We ran r2SCAN+rVV10 on a neutral Sc atom on Al's site in H-covered (0001) surface of AlN (θ_H = 0.75 ML, cell area 1.00 nm²) (remark: this method missed its lab check; includes a rearrangement of the surface) and found that its segregation energy from the fifth atomic layer to the top atomic layer (a covered site) (negative if favourable) is -1.18 eV, its segregation energy from the fifth atomic layer to the top atomic layer (a threefold site) (negative if favourable) is -1.17 eV and its segregation energy from the fifth atomic layer to the third atomic layer (negative if favourable) is 0.10 eV.
We ran HSE06-D3(BJ)//r2SCAN+rVV10 on a neutral S atom on N's site in H-covered (0001̄) surface of GaN (θ_H = 0.75 ML, cell area 1.05 nm²) (remark: r2SCAN+rVV10 missed its lab check; includes a rearrangement of the surface; its electronic state is in doubt; other bonds change too; the polar slab has an unscreened field) and found that its segregation energy from the fifth atomic layer to the top atomic layer (a covered site) (negative if favourable) is -1.60 eV.